1. AcITl (space group No. 164): vdW-DF-cx ρ$_{calc}$ 7.94 g cm⁻³
2. AuI$_{4}$LiO$_{12}$ (space group No. 5): DFT (r2SCAN) ρ$_{calc}$ 5.24 g cm⁻³, decomposition energy (negative if stable) 0 meV per atom, cohesion energy 2.88 eV atom⁻¹
3. AcInPtSn$_{2}$ (space group No. 44): DFT (r2SCAN) ρ$_{calc}$ 9.78 g cm⁻³, decomposition energy (negative if stable) 7 meV per atom, cohesion energy 4.38 eV atom⁻¹, DOS at E$_{F}$ 0.32 per eV per atom
4. Ag$_{3}$PaTe$_{4}$ (space group No. 215): r2SCAN+rVV10 ρ$_{calc}$ 6.45 g cm⁻³, decomposition energy (negative if stable) 192 meV per atom, cohesion energy 3.59 eV atom⁻¹
5. NbO$_{2}$Cl (niobium dioxide chloride) (space group No. 11): r2SCAN+D4 ρ$_{calc}$ 4.12 g cm⁻³, decomposition energy (negative if stable) 18 meV per atom
6. CsCu$_{3}$S$_{2}$ (space group No. 164): r2SCAN+rVV10 ρ$_{calc}$ 4.09 g cm⁻³, decomposition energy (negative if stable) 15 meV per atom, cohesion energy 3.81 eV atom⁻¹
7. CGdRu$_{2}$Si (space group No. 63): DFT (r2SCAN) ρ$_{calc}$ 8.78 g cm⁻³, decomposition energy (negative if stable) -82 meV per atom, cohesion energy 6.44 eV atom⁻¹, DOS at E$_{F}$ 0.44 per eV per atom
8. fluorite-type scandium dihydride (space group No. 225): r2SCAN+rVV10 ρ$_{calc}$ 2.91 g cm⁻³, decomposition energy (negative if stable) -33 meV per atom, cohesion energy 3.74 eV atom⁻¹, DOS at E$_{F}$ 0.22 per eV per atom [experimental value: density = 2.851 g/cm³ (X-ray)]